harmonic transition-state theory on optB88-vdW//rev-vdW-DF2 gives C2H2(a) → 2 CH(a) over Rh(111) (remark: the same calculation in rev-vdW-DF2 missed its lab check on barriers) a log10 of the rate constant of the forward reaction in s⁻¹ at 200 °C of 5.4, a log10 of the rate constant of the forward reaction in s⁻¹ at 300 °C of 6.7, a log10 of the rate constant of the forward reaction in s⁻¹ at 400 °C of 7.6, a log10 of the backward rate constant in site⁻¹ s⁻¹ at 300 °C and unit coverages of 2.9 and a log10 of the probability of reaction per surface impingement from the gas at 300 °C of 0.0. harmonic transition-state theory on RPBE//rev-vdW-DF2 predicts that the reaction CCHCHC* → CHCHC* + C* on Ru(10-11) has a log10 of the rate constant of the forward reaction in s⁻¹ at 200 °C of -1.1, a log10 of the rate constant of the forward reaction in s⁻¹ at 300 °C of 1.4, a log10 of the rate constant of the forward reaction in s⁻¹ at 400 °C of 3.2 and a log10 of the backward rate constant in site⁻¹ s⁻¹ at 300 °C and unit coverages of -0.6. harmonic transition-state theory on optB88-vdW//rev-vdW-DF2 gives the conversion of adsorbed MoO2(CH3)Br and adsorbed hydrogen into adsorbed MoO2Br and adsorbed CH4 on Mo(110) (remark: the same calculation in rev-vdW-DF2 missed its lab check on barriers; only an estimate, as no saddle converged) a log10 of the forward rate coefficient in s⁻¹ per surface site at 200 °C, for unit coverages of the reactants of -3.2, a log10 of the forward rate coefficient in s⁻¹ per surface site at 300 °C, for unit coverages of the reactants of -0.2, a log10 of the forward rate coefficient in s⁻¹ per surface site at 400 °C, for unit coverages of the reactants of 1.9 and a log10 of the backward rate constant in site⁻¹ s⁻¹ at 300 °C and unit coverages of 0.4. harmonic transition-state theory on rev-vdW-DF2 predicts that the reaction Ir(MeCp)(cod)* → Ir(MeCp)* + cod* on Ir(211) (cod: 1,5-cyclooctadiene) (remark: this method missed its lab check on barriers; DFT didn't follow the whole path; an earlier saddle may be higher) has a log10 of the rate constant of the forward reaction in s⁻¹ at 200 °C of 5.6, a log10 of the rate constant of the forward reaction in s⁻¹ at 300 °C of 7.0, a log10 of the rate constant of the forward reaction in s⁻¹ at 400 °C of 8.0, a log10 of the backward rate constant in site⁻¹ s⁻¹ at 300 °C and unit coverages of -6.5 and a log10 of the probability of reaction per surface impingement from the gas at 300 °C of 0.0.